First-principles data

With RPBE ΔSCF on r²SCAN+rVV10 geometries, we obtain for a C atom (in C9H21O3Ti; bonded to H, O and 2 C; one of 3 alike) of the adsorbed product of the step N-H* + Ti(OiPr)4 → N-Ti(OiPr)3* + iPrOH on fully NH-covered TiN(111), with NH on the N sites that continue the bulk lattice (coverage 1.08 × 10¹⁴ cm⁻²) (remark: its lab check passed, but had no case like this; an idealized termination; the product may have lower forms; the hole is probably overscreened in this small cell) a C 1s binding energy (referenced to the Fermi level, calibrated to one measured line) of 287.70 eV. With HISS, we obtain for an As vacancy near the Al2O3/Ga-terminated GaAs(001) interface (d = 1.7 Å into GaAs, measured from interface 1 (Al2O3 on the upper, cation-terminated (001) face of GaAs)) (remark: one site in one model; includes a wider rearrangement of the stack; the same calculation in HSE06 missed its lab check) an ε(+3/+1) − E_VBM, GaAs of 0.16 eV and an ε(+1/-1) − E_VBM, GaAs of 1.19 eV. Calculations on one triplet O2 molecule in HfAl2O5 (amorphous) (at one cell's bottleneck, in a ring of 4 Al, 1 Hf and 5 O atoms, centred 1.74 Å from the nearest atom of the undisturbed glass, closest contact O to O 2.27 Å) with r²SCAN+rVV10 (remark: not checked against measurements; a learned potential made the glass; the search can miss sites where the gas takes an electron or reacts; for the intact gas, which may also react with the glass) yield an energy barrier for permeation from the gas phase to the highest saddle point on the most favourable path through the glass of 3.11 eV, a migration energy Em (deepest site to the peak of the lowest-barrier path across the glass) of 1.76 eV and a ΔZPE (permeation barrier) of 0.07 eV. Calculations on Cr_i in TiB2 (space group P6/mmm) with optB86b-vdW on r²SCAN geometries (remark: not checked against measurements; may not be converged with the cell's size) yield a dissolution energy of Cr, referenced to bulk Cr of 9.08 eV.